Computed values

trigonal CdAl2SnO6 (space group P-3m1, No. 164) by PBE+D3 (remark: doubtful: it includes the strain energy of another functional's geometry) => heat of formation -2.04 eV atom⁻¹
beta-tin(IV) nitride by PBEsol => lattice parameter along the a axis 8.831 angstrom, c-axis lattice parameter 3.435 angstrom, density 5.899 g/cc, average nearest-neighbor distance 2.030 angstrom, minimum nearest-neighbour distance for Sn 2.024 angstrom; vs measured: Sn3N4 (γ, spinel, Fd-3m): density = 7.42 g/cm³